DFT results

AFQMC on cohesion (against r2SCAN) predicts that double perovskite barium magnesium tungstate in Fm-3m has a correction by AFQMC to the cohesive energy of -0.01 eV per atom.
HSE06 hybrid DFT gives LiFeAlH6 in R3 a calculated least direct gap of 3.24 eV.
r2SCAN+rVV10 gives Cd3Te2S in P3m1 a magnetic moment of 0.0 μB/atom.
r2SCAN meta-GGA gives HfNb6Mo2 in C2/m a formation energy of -0.1 eV/atom.